Calculated properties

interstitial O in amorphous In-Ga oxide (In:Ga = 1:1), mean over sites / HISS (remark: a learned potential made the glass; not checked against measurements; it may sooner change its charge at most sites; a lower hop is often missed) / lowest single-hop barrier (charge 0, the O-O bond passes to another pair of O) 1.52 eV
H-occupied O vacancy in amorphous In-Ge oxide with In:Ge = 5:1, mean over sites / DD-PBE0 (remark: a learned potential made the glass; not checked against measurements; in r2SCAN it would probably ionise first at some sites) / lowest single-hop barrier (charge +1, H moves among the metals) 1.39 eV / lowest single-hop barrier (charge +1, from H on metal to a hydroxyl) 1.09 eV
interstitial H in amorphous In-Sn-Zn oxide (In:Sn:Zn = 3:1:2), mean over 4 sites with 1 In + 1 Sn + 1 Zn around the hydroxyl's O / HSE06 (remark: a learned potential made the glass; not checked against measurements) / lowest single-hop barrier (charge +1, the proton moves to another O) 0.56 eV
oxygen vacancy (V_O) in amorphous indium tin oxide with In:Sn = 9:1, mean over sites / DD-PBE0 (remark: a learned potential made the glass; not checked against measurements) / lowest single-hop barrier (charge +2, the vacancy moves) 0.59 eV
fluorine interstitial (F_i) in a-InGaZnO₄ quenched at a rate of 270 K/ps, mean over sites / r2SCAN (remark: a learned potential made the glass; not checked against measurements; a lower hop is often missed; one hop doesn't show how mobile it is) / lowest single-hop barrier (charge -1, F moves to another place) 0.95 eV
amorphous indium gallium zinc oxide (In:Ga:Zn = 5:1:3 in atomic ratio) with interstitial hydrogen, mean over 4 sites with 3 In around the hydroxyl's O / HSE06 (remark: a learned potential made the glass; not checked against measurements) / lowest single-hop barrier (charge +1, the proton moves to another O) 0.56 eV
H at an interstitial site in amorphous In-Ga oxide (In:Ga = 1:5 at. ratio), mean over 12 sites with 1 Ga around the site / HSE06 (remark: a learned potential made the glass; not checked against measurements; in r2SCAN it would probably ionise first at some sites) / lowest single-hop barrier (charge -1, H moves among the metals) 0.91 eV
O at an interstitial site in amorphous In-Zn oxide (In:Zn = 1:3 at. ratio), mean over sites / HSE06 (remark: a learned potential made the glass; not checked against measurements; it may sooner change its charge at some sites; a lower hop is often missed) / lowest single-hop barrier (charge -2, the spare oxide ion moves on) 0.69 eV